compound & system & functional & remark & spin population summed over all Al atoms [electrons] & spin population summed over all C atoms [electrons] & spin population summed over all H atoms [electrons] & spin population summed over all O atoms [electrons] \\
\hline
alpha-Al$_{2}$O$_{3}$ & C$_{\mathrm{Al}}$–H$_{\mathrm{i}}$ complex, charge -1, spin 1/2, about C1 symmetry & HSE06 hybrid DFT & this charge is never the stable one & 0.03 & 0.70 & 0.03 & 0.24 \\